* orthorhombic Mn₄GaAl in Cmmm, (100) facet, 5.8 Å thick: DFT-r2SCAN net magnetic moment 2.34 μB per atom
* Ti2Ag3AuGa2 in P4mm: DFT-HSE06 net magnetic moment 0.32 μB per atom